Simulation summary

When Al3C4Si2Zr3 (P-3m1) is calculated with hybrid DFT (HSE06) (remark: without LO-TO splitting), the highest-frequency Γ mode without LO–TO splitting is 687 1/cm. When AlCu2GaS3Se (P1) is calculated with PET-MAD-S 1.6 (machine-learned potential), the bulk modulus B0 is 75 GPa. When PdSi2Ta2 (Immm) is calculated with PET-OMat-S (machine-learned potential) (remark: without LO-TO splitting), the highest-frequency Γ mode without LO–TO splitting is 475 1/cm. We ran rMS-RPBEl on niobium monoselenide (P6_3/mmc) (keeping the NbS lattice) and found that its DOS near EF (about ±0.2 eV) is 0.596 states/eV per atom and its average vF is 5.691 10⁵ m/s. When AlCo2Ni (P4/mmm) is calculated with DFT (r2SCAN), the DOS near EF (about ±0.4 eV) is 0.701 states/eV per atom, the spin polarization around the Fermi energy is -61.02 % and the largest on-site spin moment is 1.680 μB. We ran DFT (PBEsol) on NbRhSi (F-43m) and found that its computed min. direct gap is 0.765 eV. When HfMgO4Zn (Imma) is calculated with DFT (r2SCAN) (remark: without LO-TO splitting), the highest-frequency Γ mode without LO–TO splitting is 686 1/cm. We ran SOGGA on KTlPb2Br6 (R3) (remark: doubtful) and found that its ε∞ (isotropic average) is 4.660 and its long-wavelength index of refraction (isotropic average) is 2.159. When Hf2S4Se2Sn (Cm) is calculated with rVV10, the cell volume per atom is 24.4 Å³/atom. When AuNiPdSn2 (P3m1) (ε_biax = +1% in the (10-10) plane) is calculated with BLYP, the DOS near EF (about ±0.2 eV) is 0.397 states/eV per atom. We ran hybrid DFT (HSE06) on TiMo3Si2C6 (P3m1) (-0.75% uniaxial strain along [0001]) and found that its cell volume per atom is 11.8 Å³/atom. When Al4NbTi (Amm2) is calculated with DFT (PBEsol) (remark: without LO-TO splitting), the highest-frequency Γ mode without LO–TO splitting is 373 1/cm. We ran DFT (PBEsol) on Ba2F2OSe2Ta2 (I4/mmm) and found that its formation energy per atom is -2.15 eV per atom. We ran vdW-DF3-opt2 on Cl2Pb2Te (R-3m) and found that its elastic stiffness coefficient c13 is 17.17 GPa, its elastic stiffness coefficient c33 is 22.60 GPa, its elastic stiffness coefficient c44 is 13.40 GPa and its Poisson's ratio (Hill) is 0.288. When Br3Pb (C2/m) (shear strain of +2.25% between the [100] and [010] directions) is calculated with evGW0@PBEsol, the computed band-gap energy is 3.45 eV. When TaCrC (P3m1) is calculated with DFT (PBEsol), the lowest ω_opt(Γ) (< 0 if imaginary) is 202.3 1/cm. We ran PET-MAD-S 1.6 (machine-learned potential) on Ba4Pb2BiAsSb2 (Pm) and found that its lowest ω_opt(Γ) (< 0 if imaginary) is 27.32 1/cm. We ran MS2 on Au7Zn (Fm-3m) and found that its computed band-gap energy is 0.00 eV. We ran vdW-DF-cx on Cs4TeSeS4 (Cm) and found that its Cs2SeS2–Cs2TeS2 mixing energy (Cmc21 endmembers as reference) is 1.007 meV atom⁻¹. We ran r2SCAN+D3(BJ) on AgCdCuSSe3Sn (P1) (remark: doubtful: it includes the strain energy of another functional's geometry) and found that its Ag2CdSnSSe3–Cu2CdSnSSe3 mixing energy (Cm endmembers as reference) is -1.338 meV atom⁻¹. We ran DFT (r2SCAN) on AgAuPdSr (I-4m2) (keeping the CaPdAuAg lattice) and found that its basal-plane ρλ is 17.38 10⁻¹⁶ Ω m² and its ρλ figure of merit for c-axis transport is 16.95 10⁻¹⁶ Ω m². We ran DFT (r2SCAN) on CdZr2 (P6_3/mmc) and found that its density ρ is 7.364 g/cm3, its average distance from each atom to its closest neighbor is 2.948 Å, its lattice parameter a is 5.024 Å, its c is 6.083 Å and its average distance from the Cd site to its 11 nearest neighbors is 3.131 Å. We ran DFT (PBEsol) on Bi2BrIMg2S4 (Cm) and found that its electron band mass is 0.36 m_e. We ran DFT (PBEsol) on ordered In0.75Al0.25N (P-43m) (ε_biax = +2% in the (001) plane) and found that its strain-induced change in total energy is 5.223 meV atom⁻¹ and its mean in-plane stress (negative in compression) is 3.045 GPa.